Computed values

With hybrid DFT (HSE06), we obtain for Sb_Sn defect in a free-standing 1T-SnS2 monolayer (remark: such sites, shapes and spins missed their lab check) a total spin magnetisation (q = -1) of 0.0 Bohr magnetons, a d_min(Sb–S) in charge state -1 of 2.71 Å and a q_Bader(Sb), charge state -1 of 1.37 e.

Calculations on an O vacancy near the interface of the (001) face of monoclinic HfO2 on amorphous SiO2 (site bonded to 3 Hf atoms, 1.5 Å on the monoclinic HfO2 side of interface 1) with hybrid DFT (HSE06) (remark: one site in one model) yield a total spin magnetic moment (q = -1) of 1 Bohr magnetons, a minimum Hf–Hf distance across the vacancy (q = -1) of 3.24 Å and a largest Hirshfeld atomic magnetic moment, on Hf, in charge state -1 of 0.66 Bohr magnetons.

With hybrid DFT (HSE06), we obtain for near-interfacial H_i defect in an a-SiO2/a-InGaZnO4 stack (1.9 Å from interface 2 in a-InGaZnO4, bonded to 1 O for q = +1 and to 1 Zn for q = -1) (remark: one site in one model; the H stays a proton, with its electrons on the stack's own atoms) a total spin magnetic moment (q = 0) of 1 Bohr magnetons, a shortest bond distance from the H atom, to a neighbouring O, charge state 0 of 0.974 Å, a Q(H) from IAO analysis, charge state 0 of 0.34 e and a largest Hirshfeld atomic magnetic moment, on In, in charge state 0 of 0.33 Bohr magnetons.

With hybrid DFT (HSE06), we obtain for interstitial H near the interface of amorphous HfO2 on amorphous InGaZnO4 (5.4 Å into the amorphous InGaZnO4 from interface 2, bonded to 1 O at charge +1, bonded to 1 O at charge -1) (remark: one site in one model; the H stays a proton, with its electrons on the stack's own atoms) a total spin magnetic moment (q = 0) of 1 Bohr magnetons, a shortest bond distance from the H atom, to a neighbouring O, charge state 0 of 0.978 Å, a Q(H) from IAO analysis, charge state 0 of 0.33 e and a largest Hirshfeld atomic magnetic moment, on In, in charge state 0 of 0.37 Bohr magnetons.

With hybrid DFT (HSE06), we obtain for a C vacancy near the interface of SiO2 on 4H-SiC(11-20) (5.3 Å past interface 2 into 4H-SiC, position bonded to 4 silicon atoms) (remark: one site in one model) a total spin magnetic moment (q = 0) of 0.00 Bohr magnetons and a minimum Si–Si distance across the vacancy (q = 0) of 2.72 Å.

With hybrid DFT (HSE06), we obtain for Mn on Mo's site in free-standing monolayer 2H-MoSe2 (remark: such sites, shapes and spins missed their lab check) a total spin magnetisation (q = -2) of 3 Bohr magnetons, a d_min(Mn–Se) in charge state -2 of 2.46 Å and a q_Bader(Mn), charge state -2 of 1.05 e.

With hybrid DFT (HSE06), we obtain for near-interfacial V_O in an amorphous HfO2/In3GaZn2O8 bilayer, both layers amorphous (distance to interface 2 = 4.3 Å, in a-HfO2, Hf coordination number 3) (remark: one site in one model) a total spin magnetic moment (q = 0) of 0.00 Bohr magnetons and a minimum Hf–Hf distance across the vacancy (q = 0) of 3.35 Å.

With hybrid DFT (HSE06), we obtain for an O vacancy near the interface of amorphous ZrO2 on amorphous Al2O3 (0.1 Å into the amorphous Al2O3 from interface 1, at a site bonded to 1 Al + 2 Zr) (remark: one site in one model; the defect moves or rebonds away from this site) a total spin magnetic moment (q = +2) of 0.00 Bohr magnetons and a minimum Zr–Zr distance across the vacancy (q = +2) of 3.27 Å.

With hybrid DFT (HSE06), we obtain for an O vacancy near the interface of SiO2 on GaN(1-100) (3.5 Å into the amorphous SiO2 from interface 2, at a site bonded to 2 Si) (remark: one site in one model) a total spin magnetic moment (q = +2) of 0.00 Bohr magnetons and a minimum Si–Si distance across the vacancy (q = +2) of 5.17 Å.

Calculations on an O vacancy near the interface of GeO2 on Ge(001) (0.1 Å into the amorphous GeO2 from interface 2, at a site bonded to 2 Ge) with hybrid DFT (HSE06) (remark: one site in one model) yield a total spin magnetic moment (q = 0) of 0.00 Bohr magnetons and a minimum Ge–Ge distance across the vacancy (q = 0) of 2.47 Å.

Calculations on an adatom of K on free-standing monolayer 2H-WSe2 with hybrid DFT (HSE06) (remark: such sites, shapes and spins missed their lab check) yield a total spin magnetisation (q = +1) of 0.0 Bohr magnetons, a d_min(K–Se) in charge state +1 of 3.35 Å, a height of the K atom above the outermost atomic plane (q = +1) of 2.74 Å, a q_Bader(K), charge state +1 of 0.92 e, a total spin magnetisation (q = -1) of 0.0 Bohr magnetons and a d_min(K–Se) in charge state -1 of 3.16 Å.

Calculations on an N vacancy with added 2 F near the interface of Si3N4 on Si(001) (0.1 Å from interface 1 on the Si side) with hybrid DFT (HSE06) (remark: one site in one model) yield a total spin magnetic moment (q = 0) of 1 Bohr magnetons and a largest Hirshfeld atomic magnetic moment, on Si, in charge state 0 of 0.50 Bohr magnetons.